Calculated properties

We ran r2SCAN on A15 SnMo$_3$ and found that its ΔH$_f$ is 0.06 eV atom⁻¹.

When rhombohedral Al$_2$RhBa (R$\bar{3}$m) is calculated with RPA@r²SCAN, the ΔH$_f$ is -0.55 eV atom⁻¹.

When orthorhombic V$_2$Ti$_2$CN (Imm2) is calculated with r²SCAN+SOC, the ΔH$_f$ is -0.96 eV atom⁻¹.

We ran BLYP on CsGaS2 (C2) (remark: doubtful: it includes the strain energy of another functional's geometry) and found that its ΔH$_f$ is -1.07 eV atom⁻¹.

We ran r2SCAN on trigonal Cd$_2$Ag$_2$Ba$_3$As$_4$ (P$\bar{3}$m1) and found that its ΔH$_f$ is -0.89 eV atom⁻¹.

When orthorhombic ordered Ba$_{0.5}$Ca$_{0.5}$ (Cmmm) is calculated with r2SCAN, the ΔH$_f$ is 0.04 eV atom⁻¹.

We ran TPSS on Cs2KLaCl6 (Fm-3m) and found that its ΔH$_f$ is -2.22 eV atom⁻¹.

We ran r2SCAN on rhombohedral GaScO$_3$ (R32) and found that its ΔH$_f$ is -2.91 eV atom⁻¹.